DFT results

r2SCAN predicts that the (001) surface of Au8CuIn2 (space group Immm) (5.9 Å film) has a surface energy per unit area of 0.8 J/m².
r2SCAN predicts that a (110)-oriented surface of SrCaAuAl (space group Amm2) (9.4 Å thick film) has a surface energy per unit area of 0.7 J/m².
PET-OMat-S (machine-learned potential) gives a (110)-oriented surface of MoGeO₄ (space group I4₁md) (4.5 Å thick film) a surface energy per unit area of 1.1 J/m².
MEAM (force field) gives a (0001)-oriented surface of Fe₃Pt (space group R3̄m) (5.2 Å thick film) a surface energy per unit area of 2.7 J/m².